Computed values

r2SCAN+rVV10 gives K8PbTe6 (space group I-42m) a calculated energy band gap of 0.00 eV.
r2SCAN+U shifted to the HSE06 gap gives MnInCrO4 (space group Imma) a long-wavelength refractive index of 2.03, an ε∞ of 4.12, a RI at 589 nm of 2.09, an optical birefringence (λ → ∞) of 0.011, a Δn(589 nm) of 0.015 and a V-number of 25.
r²SCAN gives BaMg2IrZn (space group P4/mmm) a cell volume per atom of 25.5 Å³ per atom.
r2SCAN+rVV10 gives C4H11Br2N (space group Pnma) an electron effective mass for density of states calculations of 4.5 m₀, an effective density of states at the conduction band edge at 300 K of 2.4e+20 cm⁻³, an energy distance from the lowest conduction band to the next of 0.00 eV, a mh* of 10 m₀, a density of states effective mass of holes of 9.5 m₀ and an effective DOS Nv (T = 300 K) of 7.4e+20 cm⁻³.
r²SCAN predicts that BaPdPtSn2 (space group I-4m2) has a Ba-5d N(EF) per eV per Ba atom of 0.60, a Pd-4d N(EF) per eV per Pd atom of 0.31, a Pt-5d N(EF) per eV per Pt atom of 0.39, a Sn-5s N(EF) per eV per Sn atom of 0.064 and a Sn-5p N(EF) per eV per Sn atom of 0.61.
r²SCAN gives BaSrAg (space group Pbca) an occupation n_5p per Ba atom of 6.0, a centroid of the occupied Ba 5p PDOS (EF = 0) of -14.65 eV, an occupation n_4d per Ag atom of 9.9 and a centroid of the occupied Ag 4d PDOS (EF = 0) of -5.01 eV.
r2SCAN+rVV10 predicts that NaAg5Br8 (space group I-4) has a cell volume per atom of 24.9 Å³ per atom.
r2SCAN + spin-orbit coupling predicts that C2HO2Cl3 (space group P2_1/c) has a bandgap (r2SCAN, SOC included) of 4.89 eV.
r2SCAN+rVV10 shifted to the HSE06 gap gives C12H11ClO4S (space group P-1) a long-wavelength refractive index of 1.75, an ε∞ of 3.06, a RI at 589 nm of 1.79, an optical birefringence (λ → ∞) of 0.307, a Δn(589 nm) of 0.352 and a V-number of 25.
r²SCAN gives Ir6Sn5B2 (space group P-62m) an absorption cross section per unit volume of a small sphere in water from 400 to 700 nm of 12 μm²/μm³ and an absorption cross section per unit volume of a small sphere in water from 700 to 1350 nm of 6.0 μm²/μm³.
r²SCAN predicts that AcCmV2O8 (space group I-4m2) has a cell volume per atom of 15.3 Å³ per atom.
r²SCAN gives Li8SiO6 (space group P63cm) an effective mass of holes in the a–b plane of 6.3 m₀ and a hole eff. mass (c direction) of 15 m₀.